Computed values

Q: What does r2SCAN+rVV10 give for t-phase Hf₀.₅Zr₀.₅O₂ (space group P42/nmc) with 6.25 cation% Si (clamped to the polar phase's (001) plane at -3% biaxial strain, in its own lowest orientation, one quasi-random Hf15Zr15Si2O64 cell) (remark: the tetragonal cell is distorted, and is tetragonal only on average)?
A: The average Bader charge per Si atom is 3.32 e, the average Bader charge per Hf atom is 2.73 e, the average Bader charge per Zr atom is 2.69 e and the average Bader charge per O atom is -1.37 e.